Calculated properties

r2SCAN meta-GGA predicts that Ti3VAl2C2 (space group P3m1) has a distance between the nearest vanadium and carbon atoms of 2.04 Å, a distance between the nearest titanium and carbon atoms of 2.09 Å, a distance between the nearest vanadium and aluminum atoms of 2.76 Å and a distance between the nearest titanium and aluminum atoms of 2.86 Å.